DFT results

compound  system  method  remark  C_Q (e²qQ/h) of ⁷¹Ga [MHz]  asymmetry parameter of the nuclear quadrupole interaction
amorphous Ga-Zn oxide (Ga:Zn = 2:1)  Ga atom (neighbours O at 1.84, 1.85 and 1.88 Å; H at 1.54 Å; nearest metal Zn at 3.11 Å; 1.54 Å from the defect) at interstitial H (charge -1; as H on metal; nearest metals Ga at 1.5 Å, Ga at 2.6 Å, Ga at 2.8 Å, Ga at 3.1 Å and Zn at 3.1 Å)  HSE06 on r²SCAN geometries  such values missed their lab check; a learned potential made the glass; usually not the lowest form at this charge; includes a lasting rearrangement of the glass  -22.8  0.20